HSE06 run on 3R-MoS2 (space group R3m), substitutional Si on the S site, lattice site of multiplicity 3 and Wyckoff letter a, bonded to 3 Mo, bond lengths averaging 2.40 Å (remark: a lower state may be missing) finished: zero-phonon line for electron capture in charge state 0 = 1.01 eV, relaxation energy for electron capture in charge state 0 = 0.13 eV, average phonon energy for electron capture in charge state 0 = 40 meV, lower bound on the electron–phonon coupling strength (Huang–Rhys S) for electron capture at defect charge 0 = 3.3, classical barrier for nonradiative electron capture in the 0 charge state = 1.45 eV, peak photon energy emitted if electron capture by the 0 charge state is radiative = 0.88 eV